Calculations on manganese ruthenium rhodium germanide (MnRuRhGe) in F-43m, cubic with r2SCAN (remark: metallic, and in good metals electrons carry most of the heat) yield a B/G of 2.13, a longitudinal sound velocity of 5.94 km/s, a sound velocity v$_{T}$ (shear mode) of 3.19 km/s, an average acoustic velocity of 3.56 km/s, a Debye temperature of 445 K and a theoretical minimum κ$_{L}$ of 1.2 W m⁻¹ K⁻¹.
With r²SCAN+U, we obtain for barium cobalt ruthenium oxide (Ba$_{2}$CoRuO$_{6}$) in C2/m, monoclinic a B/G of 2.21, a longitudinal sound velocity of 5.47 km/s, a sound velocity v$_{T}$ (shear mode) of 2.91 km/s, an average acoustic velocity of 3.25 km/s, a Debye temperature of 408 K and a theoretical minimum κ$_{L}$ of 1.1 W m⁻¹ K⁻¹.
Calculations on ZrGeF6 in P2/c with r²SCAN+rVV10 yield a B/G of 2.24, a longitudinal sound velocity of 3.98 km/s, a sound velocity v$_{T}$ (shear mode) of 2.11 km/s, an average acoustic velocity of 2.36 km/s, a Debye temperature of 298 K and a theoretical minimum κ$_{L}$ of 0.82 W m⁻¹ K⁻¹.
Calculations on Y2NiCu3 in Pmm2 with r2SCAN (remark: metallic, and in good metals electrons carry most of the heat) yield a B/G of 4.82, a longitudinal sound velocity of 4.23 km/s, a sound velocity v$_{T}$ (shear mode) of 1.70 km/s, an average acoustic velocity of 1.93 km/s, a Debye temperature of 220 K and a theoretical minimum κ$_{L}$ of 0.62 W m⁻¹ K⁻¹.